## thermal ALD of Al3Sc on Al/Sc-terminated Al3Sc(111) from ScCp3, then AlI3, then H2, doses: 10 Pa for 2 s then 100 Pa for 10 s then 100 Pa for 10 s, with 5 s purges
a mean-field microkinetic model on rev-vdW-DF2 (worse than guessing on published processes) results
remark: this model missed its lab check; the precursor already loosens a ligand as it lands; the model has no sink for the precursor's carbon, so any that stays limits growth; etching, with solid C favoured; that may be false, as this functional puts deposition too far uphill; the outcome rests on a by-product's vapour pressure, which is very unsure
net number of Al atoms deposited per unit area per cycle at 300 °C: -3.9 atoms/nm²
net number of Sc atoms deposited per unit area per cycle at 300 °C: -1.3 atoms/nm²

## thermal ALD of NiAl on Al/Ni-terminated NiAl(110) from Ni(acac)2, then Al(CH3)3, then H2, doses: 10 Pa for 2 s then 100 Pa for 10 s then 100 Pa for 10 s, with 5 s purges, acac: acetylacetonate
a mean-field microkinetic model on optB88-vdW//rev-vdW-DF2 (worse than guessing on published processes) results
remark: this model missed its lab check; the model has no sink for the precursor's carbon, so any that stays limits growth; saturation is unsure, as dense layers rebuild the surface; self-limited growth, off the film's composition, with solid Al2O3 favoured; not yet steady
net number of Al atoms deposited per unit area per cycle at 100 °C: 0.00 atoms/nm²
net number of Ni atoms deposited per unit area per cycle at 100 °C: 0.29 atoms/nm²

## thermal ALD of CoAl on Al/Co-terminated CoAl(110) using Co(acac)2 followed by AlH(CH3)2, doses: 10 Pa for 2 s then 100 Pa for 10 s, with 5 s purges, acac: acetylacetonate
a mean-field microkinetic model on optB88-vdW//rev-vdW-DF2 (worse than guessing on published processes) results
remark: this model missed its lab check; the model has no sink for the precursor's carbon, so any that stays limits growth; the cycles deposit an excess of the co-reactant's metal, with solid C favoured; the co-reactant alone keeps depositing its own metal
net number of Al atoms deposited per unit area per cycle at 300 °C: 96 atoms/nm²
net number of Co atoms deposited per unit area per cycle at 300 °C: 0.00 atoms/nm²

## thermal ALD of Al3Ta on Al-terminated Al3Ta(110) from TaCp(CO)4, then AlI3, then H2, doses: 10 Pa for 2 s then 100 Pa for 10 s then 100 Pa for 10 s, with 5 s purges
a mean-field microkinetic model on r2SCAN+rVV10//rev-vdW-DF2 (worse than guessing on published processes) results
remark: this model missed its lab check; the model has no sink for the precursor's carbon, so any that stays limits growth; no growth of Al3Ta, with solid TaC favoured; that may be false, as this functional puts deposition too far uphill; not yet steady
net number of Al atoms deposited per unit area per cycle at 300 °C: -0.011 atoms/nm²
net number of Ta atoms deposited per unit area per cycle at 300 °C: 0.00 atoms/nm²
net number of Al atoms deposited per unit area per cycle at 400 °C: -0.083 atoms/nm²
net number of Ta atoms deposited per unit area per cycle at 400 °C: 0.00 atoms/nm²

## thermal ALD of CuAl2 on Al-terminated θ-CuAl2(001) from Cu(hfac)(vtms), then Al(C2H5)3, doses: 10 Pa for 2 s then 100 Pa for 10 s, with 5 s purges, hfac: hexafluoroacetylacetonate, vtms: vinyltrimethylsilane, SiC5H12
a mean-field microkinetic model on rev-vdW-DF2 (worse than guessing on published processes) results
remark: this model missed its lab check; the model has no sink for the precursor's carbon, so any that stays limits growth; saturation is unsure, as dense layers rebuild the surface; no growth of CuAl2, with solid C favoured; that may be false, as this functional puts deposition too far uphill; the co-reactant alone keeps depositing its own metal
net number of Al atoms deposited per unit area per cycle at 300 °C: 0.00 atoms/nm²
net number of Cu atoms deposited per unit area per cycle at 300 °C: 0.00 atoms/nm²

## thermal ALD of RuAl on Al-terminated RuAl(100) from Ru(dmbd)(CO)3, then AlH(CH3)2, doses: 10 Pa for 2 s then 100 Pa for 10 s, with 5 s purges, dmbd: 2,3-dimethylbutadiene
a mean-field microkinetic model on r2SCAN+rVV10//rev-vdW-DF2 (worse than guessing on published processes) results
remark: this model missed its lab check; growth from the precursor alone may be false; the model has no sink for the precursor's carbon, so any that stays limits growth; some by-products' volatility is assumed; no growth of RuAl, with solid C favoured; that may be false, as this functional puts deposition too far uphill
net number of Al atoms deposited per unit area per cycle at 200 °C: 0.00 atoms/nm²
net number of Ru atoms deposited per unit area per cycle at 200 °C: 0.00 atoms/nm²

## thermal ALD of TiAl on Al-terminated γ-TiAl(110) from Ti(CH3)Cl3, then Al(N(CH3)2)3, then H2, doses: 10 Pa for 2 s then 100 Pa for 10 s then 100 Pa for 10 s, with 5 s purges
a mean-field microkinetic model on r2SCAN+rVV10//rev-vdW-DF2 (worse than guessing on published processes) results
remark: this model missed its lab check; growth from the precursor alone may be false; the model has no sink for the precursor's carbon, so any that stays limits growth; saturation is unsure, as dense layers rebuild the surface; the slab's lower magnetic state isn't used; no growth of TiAl, with solid TiC favoured; that may be false, as this functional puts deposition too far uphill; not yet steady
net number of Al atoms deposited per unit area per cycle at 100 °C: -0.0067 atoms/nm²
net number of Ti atoms deposited per unit area per cycle at 100 °C: 0.0073 atoms/nm²

## thermal ALD of RhAl on Al/Rh-terminated RhAl(110) from Rh(acac)3, then Al(N(CH3)2)3, then H2, doses: 10 Pa for 2 s then 100 Pa for 10 s then 100 Pa for 10 s, with 5 s purges, acac: acetylacetonate
a mean-field microkinetic model on r2SCAN+rVV10//rev-vdW-DF2 (worse than guessing on published processes) results
remark: this model missed its lab check; the model has no sink for the precursor's carbon, so any that stays limits growth; the cycles deposit an excess of the co-reactant's metal, with solid Al2O3 favoured
net number of Al atoms deposited per unit area per cycle at 300 °C: 3.4 atoms/nm²
net number of Rh atoms deposited per unit area per cycle at 300 °C: 0.010 atoms/nm²
net number of Al atoms deposited per unit area per cycle at 400 °C: 6.3 atoms/nm²
net number of Rh atoms deposited per unit area per cycle at 400 °C: 0.087 atoms/nm²